* Li2LuO4Sc in P2/c, no. 13: r²SCAN calculated density 5.65 g cm⁻³, formation energy with respect to competing phases 11 meV per atom, atomisation energy per atom 6.06 eV per atom
* Sr2CrOsO6 in R-3: r²SCAN+U calculated density 7.16 g cm⁻³, formation energy with respect to competing phases -75 meV per atom
* ClF2V in Cc, no. 9: r²SCAN+U calculated density 3.17 g cm⁻³
* Cu3IrLa4O12 in P-1, no. 2: r²SCAN calculated density 7.70 g cm⁻³, atomisation energy per atom 5.72 eV per atom, D(EF) 0.114 per eV per atom
* BLiO4Si in I-4, no. 82: GGA-PBE calculated density 2.69 g cm⁻³, atomisation energy per atom 6.06 eV per atom
* HfWB4 in Immm: r²SCAN calculated density 12.17 g cm⁻³, atomisation energy per atom 7.10 eV per atom, D(EF) 0.25 per eV per atom
* CsMnTe2 in I-4m2: r²SCAN calculated density 4.84 g cm⁻³, formation energy with respect to competing phases 155 meV per atom, atomisation energy per atom 2.88 eV per atom, D(EF) 0.40 per eV per atom
* Fe2NaO4 in Cm, no. 8: r²SCAN calculated density 4.18 g cm⁻³, formation energy with respect to competing phases 101 meV per atom, atomisation energy per atom 4.66 eV per atom
* antiperovskite Mg3NP: r²SCAN+rVV10 calculated density 2.76 g cm⁻³, formation energy with respect to competing phases 14 meV per atom, atomisation energy per atom 3.67 eV per atom
* Ba2Sr2NiO5 in R-3m: r²SCAN+U calculated density 5.87 g cm⁻³, formation energy with respect to competing phases 166 meV per atom
* HfK2Se3 in Cmc2_1, no. 36: GGA-PBE calculated density 4.09 g cm⁻³, formation energy with respect to competing phases -125 meV per atom, atomisation energy per atom 4.02 eV per atom
* tetraphosphorus octoxide (P4O8) in C2/c, no. 15: rev-vdW-DF2 calculated density 2.54 g cm⁻³ [experimental value: P2O4 (phase not stated): density = 2.54 g/cm³ (molecular formula P4O8)]